DFT results

Within PBE+rVV10L, Zn incorporated on the Rh sublattice (Zn<sub>Rh</sub>) in IrRhAl<sub>4</sub> [#139] (substituted fraction x = 1/4) is found to have a density of states within about 0.4 eV of the Fermi level of 0.320 states/eV per atom. Fe<sub>5</sub>Co<sub>2</sub>PtNi<sub>2</sub> [#99] was studied in r²SCAN, where its density of states within about 0.4 eV of the Fermi level equals 0.695 states/eV per atom, its spin polarisation near the Fermi level equals -61.51 % and its largest spin moment on one atom equals 3.204 μB. Within WC, a neutral Li antisite on the Ag site (Li<sub>Ag</sub>) in Li<sub>3</sub>Ag [#225] (supercell size: 32 atoms) is found to have a density of states within about 0.4 eV of the Fermi level of 0.370 states/eV per atom. Within PBEsol, HfRhGe [#189] is found to have a density of states within about 0.4 eV of the Fermi level of 0.583 states/eV per atom.